compound & case & functional & remark & Cl 2p3/2 core ionization energy (relative to the vacuum level of the surface with no adsorbate, calibrated using one experimental peak) [eV] \\
\hline
amorphous SiO2 with 4.1 OH per nm² & Cl atom (in C2H6ClSi; bonded to Si; accepting an H bond from O) of the adsorbed product of the step O-H* + SiMe3Cl → O-SiMe2Cl* + CH4, coverage 0.69 per nm² & PBEsol ΔSCF on r²SCAN+rVV10 geometries & its lab check passed, but had no case like this; one small patch, and a learned potential made the glass; the surface is metastable, as it has a lower form; the product may have lower forms & 205.61 \\